Computed values

Formula, Case, Functional, Remark, Result
the reaction Ru(PF2)(PF3)* → Ru(PF2)* + PF3* on Ru(0001), -, r²SCAN+rVV10//rev-vdW-DF2, this method puts whole depositions too far uphill, ΔE_rxn (species adsorbed separately) 0.14 eV
dissociation of adsorbed Mo(CH₃)Cl into adsorbed Mo(CH₃) and Cl on Mo(321), -, rev-vdW-DF2, this method puts whole depositions too far uphill, ΔE_rxn (species adsorbed separately) -0.30 eV
bare W(110) surface, "reaction AlMe2(OiPr) → AlC4H10O* + CH3* (AlMe2(OiPr) = isopropoxodimethylaluminium) at a full inhibitor layer of acetylacetone (enol) (bound by Hacac → C5H7O2* + ½ H2; 2.7 per nm²), 1.48 nm² cell", r²SCAN+rVV10, not checked against measurements, "reaction energy to the adsorbed products, relative to the separated reactants -0.31 eV"
CHCHCHCHC* fragmentation step giving CHCHCHC* + CH* on an Ir(111) slab, -, r²SCAN+rVV10//rev-vdW-DF2, not checked against measurements, ΔE_rxn (species adsorbed separately) -0.13 eV
amorphous HfO₂ with 6.7×10¹⁴ OH/cm², "reaction O-H* + HfCp(NMe2)3 → O-Hf(C5H5)(NMe2)2* + HNMe2 (HfCp(NMe2)3 = (cyclopentadienyl)tris(dimethylamido)hafnium) at a full inhibitor layer of trichloro(propyl)silane (bound by Si(nPr)Cl3 + H* → SiC3H7Cl2* + HCl; 2.5 per nm²), 1.19 nm² cell", optB88-vdW//r²SCAN+rVV10, not checked against measurements; one patch of a glass that a learned potential made, reaction energy from the separated reactants to the separated products 1.10 eV
amorphous SiO₂ with 4.1×10¹⁴ OH/cm², "reaction O-[C4H12NSi]* + MoCp2H2 → O-MoH(C5H5)2* + [C4H12NSi]H (MoCp2H2 = bis(cyclopentadienyl)dihydridomolybdenum) at a full inhibitor layer of bis(dimethylamino)dimethylsilane (bound by SiMe2(NMe2)2 + H* → SiC4H12N* + C2H7N; 2.1 per nm²), less one molecule per cell,, 1.45 nm² cell", ωB97M-V//r²SCAN+rVV10, not checked against measurements; one patch of a glass that a learned potential made; the reference layer relaxed to a lower form; the slab has a lower form, "reaction energy to the adsorbed products, relative to the separated reactants 0.69 eV; reaction energy from the separated reactants to the separated products 1.37 eV"